| formula | space group | case | method | remark | formation energy per atom [eV per atom] |
|---|---|---|---|---|---|
| ZnInGaTe4 | I-4 | - | r2SCAN | - | -0.48 |
| cadmium pyrovanadate | C2/m | - | LDA | doubtful: it includes the strain energy of another functional's geometry | -2.18 |
| BiSbSeTe<sub>2</sub> | C2/m | isolated sheet, 1-layer-thick film | r²SCAN+rVV10 | doubtful: it includes the strain energy of another functional's geometry | -0.21 |
| NiVSi | F-43m | - | optB88-vdW | doubtful: it includes the strain energy of another functional's geometry | -0.29 |
| WNbSe<sub>4</sub> | C2/m | - | r2SCAN | doubtful: it includes the strain energy of another functional's geometry | -0.76 |
| Pt<sub>3</sub>Cs<sub>2</sub>S<sub>2</sub>Se<sub>2</sub> | Fmm2 | - | r2SCAN | doubtful: it includes the strain energy of another functional's geometry | -0.87 |
| InCdScO<sub>4</sub> | R3m | - | MACE-MPA-0 (machine-learned potential) | - | -2.21 |
| NbTaHfN<sub>3</sub> | Cm | - | LDA | doubtful: it includes the strain energy of another functional's geometry | -1.69 |